First-principles data

A Cl atom (bonded to 2 Ga of the surface) of reacted SiMe3Cl (split into C3H9Si (on F) and Cl (on Ga)) on fluorinated β-Ga2O3(010) (terminal F 2.9 nm⁻², bridging F 8.7 nm⁻²) (adsorbed at a surface density of 0.73 × 10¹⁴ per cm²) was studied in r2SCAN ΔSCF on r2SCAN+rVV10 geometries (remark: not checked against measurements; the surface is metastable, as it has a lower form; other products may be lower), where its shift in chlorine 2p3/2 binding energy from that of chlorine bonded to silicon in trimethylchlorosilane (TMCS) vapor equals 1.31 eV, its initial-state part of the Cl 2p3/2 shift (relative to Cl bonded to Si in gaseous SiMe3Cl) equals 2.81 eV and its final-state (screening) part of the Cl 2p3/2 shift (relative to Cl bonded to Si in gaseous SiMe3Cl) equals -1.50 eV.